First-principles data

PET-OMat-S (machine-learned potential) gives monoclinic CCo2In2Y2 (space group C2/m) a G_Hill of 35.22 GPa, a Hill Young's modulus E_H of 92.34 GPa, a Hill-averaged Poisson ratio of 0.311, a polycrystalline longitudinal sound velocity of 4.369 km s⁻¹, a transverse sound velocity v_t of the polycrystalline aggregate of 2.288 km s⁻¹ and a Debye temperature derived from elastic moduli of 285.8 K. SevenNet-0 (machine-learned potential) predicts that monoclinic LaPtSn2 (space group P2_1/m) has a G_Hill of 14.21 GPa, a Hill Young's modulus E_H of 40.03 GPa, a Hill-averaged Poisson ratio of 0.409, a polycrystalline longitudinal sound velocity of 3.178 km s⁻¹, a transverse sound velocity v_t of the polycrystalline aggregate of 1.248 km s⁻¹ and a Debye temperature derived from elastic moduli of 142.1 K. LDA gives tetragonal FeNiPt2 (space group P4/mmm) a DOS within ~0.2 eV of E_F of 0.957 states/eV per atom, an average Fermi velocity of 2.988 10⁵ m/s, a spin polarization P close to the Fermi level of -55.41 % and a largest atomic spin magnetic moment of 3.055 Bohr magnetons. GGA-PBEsol predicts that cubic BiCuSn (space group P-43m) has an elastic constant C11 of 107.4 GPa, an elastic constant C12 of 52.28 GPa and an elastic constant C44 of -0.84 GPa. SevenNet-l3i5 (machine-learned potential) gives hexagonal KLaO2 (space group P6_3/mmc) a G_Hill of 31.09 GPa, a Hill Young's modulus E_H of 80.82 GPa, an elastic constant C11 of 150.1 GPa, an elastic constant C12 of 57.78 GPa, an elastic constant C13 of 27.53 GPa and an elastic constant C33 of 100.8 GPa. PET-OMAD-S (machine-learned potential) predicts that tetragonal Hf4MoNb4 (space group I4/mmm) (-2.4% uniaxial strain along [100]) has a strain-induced change in total energy of 3.009 meV/atom and a tension-positive uniaxial stress of -2.041 GPa. r²SCAN predicts that Ta4Ir5Bi5 (space group I-4) (on the lattice of Ta4Ir5Sb5) has a theoretical minimum direct band gap of 1.450 eV. MACE-MPA-0 (machine-learned potential) predicts that monoclinic RuV10 (space group C2/m) has a G_Hill of 55.36 GPa, a Hill Young's modulus E_H of 152.6 GPa, a Hill-averaged Poisson ratio of 0.378, a polycrystalline longitudinal sound velocity of 6.413 km s⁻¹, a transverse sound velocity v_t of the polycrystalline aggregate of 2.841 km s⁻¹ and a Debye temperature derived from elastic moduli of 401.5 K.